Simulation summary

Calculations on a (11-20) slab of trigonal CsCdTlCl<sub>6</sub> in P312 (film thickness 10.2 Å) with GGA-PBEsol yield an IP of 7.3 eV. Calculations on orthorhombic HfZr<sub>5</sub>GaBi<sub>2</sub> in Amm2 with PET-OMAD-S (machine-learned potential) yield a S-wave velocity of the polycrystalline material of 2.207 km/s and a θ<sub>D</sub> from elastic constants of 261.9 K. With GGA-PBEsol, we obtain for a (11-20) slab of hexagonal HfAuAl in P-6m2 (film thickness 6.6 Å) a mean density of states in a window of roughly ±0.2 eV centred on E<sub>F</sub> of 0.817 states/eV per atom. Calculations on monoclinic ZrNbSn<sub>2</sub>Te<sub>8</sub> in Pm with r2SCAN+D3(BJ) yield a calculated band gap of 0.0 eV.